Simulation summary

When a Ga atom (neighbours O at 1.85, 1.87, 1.93 and 1.95 Å; H at 1.77 Å; nearest metal Ga at 3.02 Å; 1.77 Å from the defect) at interstitial H (charge 0; as H on metal; nearest metals Ga at 1.8 Å, Ga at 1.9 Å, Ga at 2.4 Å, Ga at 2.9 Å and Ga at 3.0 Å) in amorphous Ga2O3 is calculated with HSE06 on r2SCAN geometries (remark: a learned potential made the glass; the structure isn't a minimum in HSE06; this method's Ga and In couplings were 30 to 70% too small in two measured radicals; the isotropic part lacks core polarization; this form is never the stable one in HSE06), the A_iso(⁶⁹Ga) is 133 MHz, the principal ⁶⁹Ga hyperfine coupling constant of smallest magnitude is 100 MHz, the ⁶⁹Ga hyperfine tensor eigenvalue of second-largest magnitude is 105 MHz and the ⁶⁹Ga hyperfine coupling Azz (largest-magnitude principal value) is 193 MHz.
We ran HSE06 on r2SCAN geometries on a Ga atom (neighbours O at 1.86, 1.89, 2.01 and 2.27 Å; nearest metal Zn at 3.00 Å; 1.81 Å from the defect) with the most spin in its sphere at an O vacancy holding one H (charge 0; as H on metal; the missing O was bonded to 2 Ga and 1 Zn; nearest metals Ga at 1.8 Å, Ga at 2.0 Å, Zn at 2.1 Å, Ga at 2.9 Å and Ga at 3.6 Å) in amorphous In-Ga-Zn oxide (In:Ga:Zn = 1:4:1) (remark: not checked against measurements; a learned potential made the glass; it may ionize in a larger cell; this method's Ga and In couplings were 30 to 70% too small in two measured radicals; the isotropic part lacks core polarization; this form is never the stable one in HSE06) and found that its A_iso(⁶⁹Ga) is 3952 MHz, its principal ⁶⁹Ga hyperfine coupling constant of smallest magnitude is 3886 MHz, its ⁶⁹Ga hyperfine tensor eigenvalue of second-largest magnitude is 3888 MHz and its ⁶⁹Ga hyperfine coupling Azz (largest-magnitude principal value) is 4083 MHz.
We ran LAK on r2SCAN geometries on a Ga atom (neighbours O at 1.86, 1.89, 1.95, 1.95 and 1.99 Å; nearest metal Ga at 2.81 Å; 4.81 Å from the defect) at an O vacancy (charge +1; the missing O was bonded to 2 Ga and 1 Zn; nearest metals Zn at 1.9 Å, Ga at 2.1 Å, Ga at 2.3 Å, Ga at 3.5 Å and Zn at 3.8 Å) in a-Ga-Zn-O (cation ratio Ga:Zn = 2:1) (remark: not checked against measurements; a learned potential made the glass; the isotropic part lacks core polarization; this form is never the stable one in HSE06) and found that its A_iso(⁶⁹Ga) is 39.6 MHz, its principal ⁶⁹Ga hyperfine coupling constant of smallest magnitude is 36.9 MHz, its ⁶⁹Ga hyperfine tensor eigenvalue of second-largest magnitude is 37.2 MHz and its ⁶⁹Ga hyperfine coupling Azz (largest-magnitude principal value) is 44.8 MHz.
We ran LAK on r2SCAN geometries on a Ga atom (neighbours O at 1.80, 1.82 and 1.90 Å; nearest metal Ga at 2.95 Å; 1.76 Å from the defect) with the most spin in its sphere at an O vacancy (charge +1; the missing O was bonded to 2 Ga and 1 Zn; nearest metals Ga at 1.8 Å, Ga at 1.8 Å, Zn at 2.2 Å, Ga at 3.2 Å and In at 3.4 Å) in a-InGaZnO4 (low density, 5.24 g/cc) (remark: not checked against measurements; a learned potential made the glass; the isotropic part lacks core polarization; this form is never the stable one in HSE06) and found that its A_iso(⁶⁹Ga) is 842 MHz, its principal ⁶⁹Ga hyperfine coupling constant of smallest magnitude is 789 MHz, its ⁶⁹Ga hyperfine tensor eigenvalue of second-largest magnitude is 794 MHz and its ⁶⁹Ga hyperfine coupling Azz (largest-magnitude principal value) is 943 MHz.
We ran LAK on r2SCAN geometries on a Ga atom (neighbours O at 1.79, 1.82, 1.89 and 1.90 Å; nearest metal Ga at 2.89 Å; 4.61 Å from the defect) at an O vacancy holding two H (charge +1; as H2; the missing O was bonded to 3 Ga; nearest metals Ga at 1.7 Å, Ga at 2.6 Å, Ga at 2.8 Å, Ga at 2.9 Å and Ga at 3.4 Å) in a-Ga-Zn-O (cation ratio Ga:Zn = 5:1) (remark: not checked against measurements; a learned potential made the glass; the isotropic part lacks core polarization; this form is never the stable one in HSE06) and found that its A_iso(⁶⁹Ga) is 21.9 MHz, its principal ⁶⁹Ga hyperfine coupling constant of smallest magnitude is 21.0 MHz, its ⁶⁹Ga hyperfine tensor eigenvalue of second-largest magnitude is 21.2 MHz and its ⁶⁹Ga hyperfine coupling Azz (largest-magnitude principal value) is 23.5 MHz.
When a Ga atom (neighbours O at 1.81, 1.82 and 1.93 Å; nearest metal Ga at 2.65 Å; 1.89 Å from the defect) with the most spin in its sphere at an O vacancy holding one H (charge 0; as H on metal; the missing O was bonded to 1 In, 2 Ga and 1 Zn; nearest metals Ga at 1.7 Å, Ga at 1.9 Å, Zn at 1.9 Å, In at 2.6 Å and Ga at 3.2 Å) in amorphous In-Ga-Zn oxide (In:Ga:Zn = 1:3:6) is calculated with HSE06 on r2SCAN geometries (remark: not checked against measurements; a learned potential made the glass; this method's Ga and In couplings were 30 to 70% too small in two measured radicals; the isotropic part lacks core polarization; this form is never the stable one in HSE06), the A_iso(⁶⁹Ga) is 1046 MHz, the principal ⁶⁹Ga hyperfine coupling constant of smallest magnitude is 984 MHz, the ⁶⁹Ga hyperfine tensor eigenvalue of second-largest magnitude is 989 MHz and the ⁶⁹Ga hyperfine coupling Azz (largest-magnitude principal value) is 1166 MHz.
We ran DFT (r2SCAN) on a Ga atom (neighbours O at 1.82, 1.83, 1.88 and 1.91 Å; nearest metal Zn at 3.03 Å; 4.11 Å from the defect) at an O vacancy holding one H (charge 0; as H on metal; the missing O was bonded to 1 Ga and 3 Zn; nearest metals Zn at 2.0 Å, Zn at 2.0 Å, Ga at 2.0 Å, Zn at 2.1 Å and Zn at 3.6 Å) in amorphous Ga-Zn oxide (Ga:Zn = 1:1) (remark: not checked against measurements; a learned potential made the glass; this method's Ga and In couplings were 30 to 70% too small in two measured radicals; the isotropic part lacks core polarization; this form is never the stable one in HSE06) and found that its A_iso(⁶⁹Ga) is 73.2 MHz, its principal ⁶⁹Ga hyperfine coupling constant of smallest magnitude is 68.5 MHz, its ⁶⁹Ga hyperfine tensor eigenvalue of second-largest magnitude is 69.2 MHz and its ⁶⁹Ga hyperfine coupling Azz (largest-magnitude principal value) is 81.9 MHz.
We ran HSE06 on r2SCAN geometries on a Ga atom (neighbours O at 1.80, 1.85 and 1.86 Å; nearest metal In at 2.95 Å; 1.65 Å from the defect) with the most spin in its sphere at an O vacancy (charge +1; the missing O was bonded to 2 In and 1 Ga; nearest metals Ga at 1.7 Å, In at 1.9 Å, In at 2.7 Å, Ga at 3.1 Å and Ga at 3.2 Å) in a-In-Ga-O (cation ratio In:Ga = 1:1) (remark: not checked against measurements; a learned potential made the glass; this method's Ga and In couplings were 30 to 70% too small in two measured radicals; the isotropic part lacks core polarization; this form is never the stable one in HSE06) and found that its A_iso(⁶⁹Ga) is 1328 MHz, its principal ⁶⁹Ga hyperfine coupling constant of smallest magnitude is 1262 MHz, its ⁶⁹Ga hyperfine tensor eigenvalue of second-largest magnitude is 1265 MHz and its ⁶⁹Ga hyperfine coupling Azz (largest-magnitude principal value) is 1456 MHz.
We ran DFT (r2SCAN) on a Ga atom (neighbours O at 1.82, 1.83 and 1.90 Å; H at 1.63 Å; nearest metal In at 3.04 Å; 1.63 Å from the defect) at an O vacancy holding one H (charge 0; as H on metal; the missing O was bonded to 2 In and 1 Ga; nearest metals In at 1.7 Å, In at 2.0 Å, Ga at 2.2 Å, Zn at 3.4 Å and Zn at 3.5 Å) in amorphous In-Ga-Zn-O (In:Ga:Zn = 1:3:2) (remark: not checked against measurements; a learned potential made the glass; this method's Ga and In couplings were 30 to 70% too small in two measured radicals; the isotropic part lacks core polarization; this form is never the stable one in HSE06) and found that its A_iso(⁶⁹Ga) is 161 MHz, its principal ⁶⁹Ga hyperfine coupling constant of smallest magnitude is 145 MHz, its ⁶⁹Ga hyperfine tensor eigenvalue of second-largest magnitude is 147 MHz and its ⁶⁹Ga hyperfine coupling Azz (largest-magnitude principal value) is 190 MHz.
We ran HSE06 on r2SCAN geometries on a Ga atom (neighbours O at 1.83, 1.86 and 1.86 Å; nearest metal In at 2.98 Å; 1.68 Å from the defect) at an O vacancy (charge +1; the missing O was bonded to 1 In and 2 Ga; nearest metals Ga at 1.7 Å, In at 1.8 Å, Ga at 2.8 Å, Zn at 3.3 Å and Ga at 3.4 Å) in amorphous In-Ga-Zn-O (In:Ga:Zn = 1:2:1) (remark: not checked against measurements; a learned potential made the glass; this method's Ga and In couplings were 30 to 70% too small in two measured radicals; the isotropic part lacks core polarization; this form is never the stable one in HSE06) and found that its A_iso(⁶⁹Ga) is 1141 MHz, its principal ⁶⁹Ga hyperfine coupling constant of smallest magnitude is 1083 MHz, its ⁶⁹Ga hyperfine tensor eigenvalue of second-largest magnitude is 1085 MHz and its ⁶⁹Ga hyperfine coupling Azz (largest-magnitude principal value) is 1254 MHz.
We ran DFT (r2SCAN) on a Ga atom (neighbours O at 1.84, 1.85 and 1.89 Å; nearest metal Zn at 2.61 Å; 1.78 Å from the defect) with the most spin in its sphere at an O vacancy (charge +1; the missing O was bonded to 1 Ga and 2 Zn; nearest metals Zn at 1.6 Å, Ga at 1.8 Å, Zn at 2.4 Å, Ga at 3.2 Å and Zn at 3.4 Å) in a-Ga-Zn-O (cation ratio Ga:Zn = 1:2) (remark: not checked against measurements; a learned potential made the glass; this method's Ga and In couplings were 30 to 70% too small in two measured radicals; the isotropic part lacks core polarization; this form is never the stable one in HSE06) and found that its A_iso(⁶⁹Ga) is 1314 MHz, its principal ⁶⁹Ga hyperfine coupling constant of smallest magnitude is 1250 MHz, its ⁶⁹Ga hyperfine tensor eigenvalue of second-largest magnitude is 1255 MHz and its ⁶⁹Ga hyperfine coupling Azz (largest-magnitude principal value) is 1438 MHz.
We ran LAK on r2SCAN geometries on a Ga atom (neighbours O at 1.85, 1.86 and 1.88 Å; nearest metal Zn at 2.87 Å; 1.78 Å from the defect) with the most spin in its sphere at an O vacancy (charge +1; the missing O was bonded to 1 In, 1 Ga and 2 Zn; nearest metals Ga at 1.8 Å, Zn at 2.0 Å, In at 2.5 Å, Zn at 2.6 Å and Ga at 3.2 Å) in amorphous In-Ga-Zn-O (In:Ga:Zn = 1:1:4) (remark: not checked against measurements; a learned potential made the glass; the isotropic part lacks core polarization; this form is never the stable one in HSE06) and found that its A_iso(⁶⁹Ga) is 1539 MHz, its principal ⁶⁹Ga hyperfine coupling constant of smallest magnitude is 1470 MHz, its ⁶⁹Ga hyperfine tensor eigenvalue of second-largest magnitude is 1472 MHz and its ⁶⁹Ga hyperfine coupling Azz (largest-magnitude principal value) is 1673 MHz.